DFT results

a free-standing (111) film of 2 cation layers cut from non-polar orthorhombic (Pbcn) Hf0.5Zr0.5O2, indexed on a 4.9 × 5.7 × 5.2 Å cell, Hf and Zr in alternate planes, bare by one-shot HSE06 on r²SCAN+rVV10 orbitals and geometries (remark: not checked against measurements; it may have no barrier to the lower form; only metastable; the k-mesh can miss a band edge) => ionisation energy on the higher-vacuum-level side 7.89 eV, ionization potential (IP) at the face with the lower vacuum level 7.67 eV, EEA on the high-vacuum-level side of the film 2.43 eV, electron affinity χ at the face with the lower vacuum level 2.22 eV